Al2WO6 (P-31m), -3.6% biaxial strain in the (0001) plane, other dimensions held; AM05; average ε$_{∞}$ 5.171; directionally averaged long-wavelength refractive index 2.274; optical birefringence (extraordinary minus ordinary) 0.202
orthorhombic CaH$_{4}$O$_{2}$BrCl (Imm2); GGA-PBEsol; hole eff. mass (directional harmonic avg.) 1.704 m_0
tetragonal ordered Hf$_{0.5}$Ti$_{0.5}$Zn (P4/mmm); SevenNet-l3i5 (machine-learned potential) (remark: doubtful: it relaxed to a cell whose proportions differ from the given one's by over 8%); maximum zone-centre vibrational frequency of the computational cell 234.4 cm⁻¹; ΔH$_{mix}$ relative to TiZn (P4/mmm) and HfZn (P4/mmm) 30.94 meV per atom
SrAcAlO4 (I4mm); r2SCAN+D4 (remark: doubtful: it includes the strain energy of another functional's geometry); E$_{form}$ -3.47 eV/atom
orthorhombic Cs$_{2}$SeS$_{2}$ (Cmc2$_{1}$); GGA-PBEsol (remark: doubtful); average ε$_{∞}$ 4.820; directionally averaged long-wavelength refractive index 2.195
SrCuGe3 (I4mm); GGA-PBEsol; density of electronic states g(E) within roughly 0.2 eV on either side of the Fermi level 0.236 states/eV per atom
hexagonal Ag$_{3}$Al (P-6m2); r2SCAN meta-GGA; length of lattice vector a 2.923 Å; unit-cell parameter c 9.065 Å; mass density 8.678 g/cm^3; average distance from each atom to its closest neighbor 2.783 Å [experiment: Ag3Al (Mn type (cP20), P4332): density 8.7 g/cm³]
orthorhombic Na$_{3}$VS$_{2}$Se$_{2}$ (Cmm2); GGA-PBEsol; elastic-constant Debye temperature T$_{D}$ 133.0 K
trigonal SrMg$_{5}$As$_{4}$ (P-3m1), with the lattice vectors of SrMg$_{5}$P$_{4}$; HSE06 hybrid DFT; computed electronic band gap 1.62 eV
rhombohedral Na$_{2}$InSbBr$_{6}$ (R3); r2SCAN meta-GGA; hole eff. mass (directional harmonic avg.) 0.577 m_0; maximum zone-centre vibrational frequency of the computational cell 170.8 cm⁻¹
alpha-Sr$_{2}$VO$_{4}$ (I4/mmm), +2.4% equibiaxial strain in (100); MACE-MPA-0 (machine-learned potential); softest optical mode frequency at q = 0 (negative if unstable) 90.56 cm⁻¹
hexagonal YCuSi (P-6m2); r2SCAN meta-GGA (remark: doubtful: it relaxed to a cell whose proportions differ from the given one's by over 8%); E$_{form}$ -0.72 eV/atom
cubic NiSi$_{2}$ (Fm-3m); GW (G0W0@PBE); density of electronic states g(E) within roughly 0.2 eV on either side of the Fermi level 0.290 states/eV per atom; mean Fermi velocity ⟨v$_{F}$⟩ 4.903 10⁵ m/s
orthorhombic TiTaNb$_{6}$ (Amm2); GGA-PBEsol; density of electronic states g(E) within roughly 0.2 eV on either side of the Fermi level 1.527 states/eV per atom
orthorhombic Y$_{2}$ScRh$_{3}$Ni$_{3}$In$_{3}$ (Imm2), +1% equibiaxial strain in (010); r2SCAN+rVV10; density of electronic states g(E) within roughly 0.4 eV on either side of the Fermi level 0.638 states/eV per atom; strain energy per atom 2.122 meV per atom; mean in-plane stress (negative in compression) 1.953 GPa
orthorhombic NbV$_{3}$Ni$_{8}$ (Immm); DFT-LDA; density of electronic states g(E) within roughly 0.4 eV on either side of the Fermi level 0.780 states/eV per atom